With r²SCAN, we obtain for orthorhombic K₂Ag₂GeS₄ (space group Fddd) a mean phonon frequency (K) of 98 cm-1, a mean phonon frequency (Ag) of 79 cm-1, a mean phonon frequency (Ge) of 207 cm-1 and a mean phonon frequency (S) of 229 cm-1. Calculations on double perovskite tricalcium tungstate with r²SCAN yield a mean phonon frequency (Ca) of 221 cm-1, a mean phonon frequency (W) of 187 cm-1 and a mean phonon frequency (O) of 420 cm-1.